DFT results

crystal & system & functional & remark & surface-normal component of the infrared intensity per cell [km/mol] \\
\hline
(101) surface of α-cristobalite SiO$_{2}$ with 4.9 Q³ silanols/nm² & band of the Si-O stretch of OH bonded to Si (mixed with the motion of the slab's own bonds; bend of OH bonded to Si; the higher in wavenumber of 2 such; one mode per cell) at the reacting site before the step B-O-H* + Hf(NMe2)4 → B-O-Hf(NMe2)3* + HNMe2 (earlier: BCl3 binds at O-H and loses Cl as HCl, then H2O replaces the grafted group's Cl with OH, releasing HCl (twice)), 1.6 nm² surface cell & r2SCAN+rVV10 & not checked against measurements & 7.1 \\